Q: What does r²SCAN give for trigonal Y$_{2}$Gd$_{3}$CaKO$_{5}$Cl$_{6}$ (P31m) (remark: the magnetic order is undecided)?
A: The highest magnetic moment on any atom is 6.88 Bohr magnetons, the spontaneous magnetization is 0.19 T and the energy gain of the FM state over the most stable alternative spin configuration is -24 meV per magnetic atom.

Q: What does r²SCAN give for L10 PdFe (P4/mmm)?
A: The mass density is 9.84 g/cm³, the formation energy ΔE$_{cp}$ relative to the most competing phases is 8 meV per atom, the atomization energy per atom is 4.50 eV per atom and the DOS at the Fermi level is 0.61 per eV per atom.

Q: What does r²SCAN give for a β-AlAgO$_{2}$(210) slab (remark: may be polar)?
A: The γ$_{surf}$ is 1.3 J/m2.

Q: What does r²SCAN give for orthorhombic Al$_{3}$Er$_{2}$N$_{5}$ (Cmc2$_{1}$)?
A: The E$_{f}$ is -1.7 eV per atom.